Simulation summary

CaHgGe (P6_3mc)
functional: SCAN
remark: doubtful: it includes the strain energy of another functional's geometry
energy relative to the P63/mmc structure: -33.31 meV/atom

FePdAl2 (P4/mmm)
functional: DFT-r2SCAN
lowest optical phonon at the zone centre (negative if imaginary): 148.7 cm⁻¹